Simulation summary

The reaction 1/2 Br2(g) → Br(surface) on (010) face of orthorhombic NiSi (Pnma, b shortest), initially bare, with bromine adsorbed at an areal density of 14.2 atoms nm⁻² (1.13 nm² cell) was studied in RPBE//r2SCAN+rVV10 (remark: not checked against measurements; a rebuilt layer, which a real surface needn't reach; the starting surface has a lower form), where its mean energy of reaction for building up this coverage from zero equals -0.86 eV and its mean energy of reaction for raising the coverage from 10.6 per nm² to this value equals -0.21 eV.